Simulation summary

formula & space group & system & functional & calculated bandgap [eV] \\
\hline
CdMg2S2Te & #36 & with the lattice vectors of Mg2ZnS2Te & CAM-B3LYP & 6.1 \\
CGaTi3 & #221 & (001) biaxial strain, ε∥ = +3%, ε⊥ = 0 & LDA & 0.0 \\
β-magnesium pyrovanadate & - & - & HSE06 & 4.2 \\
Ag4Ge2S4SeTe & #8 & ε_biax = -1% in the (001) plane & AM05 & 0.5 \\